Simulation summary

Within PBE, a neutral Li interstitial in zinc-blende AlAs in F-43m (54-atom cell, Al-rich) is found to have a formation energy of 0.27 eV.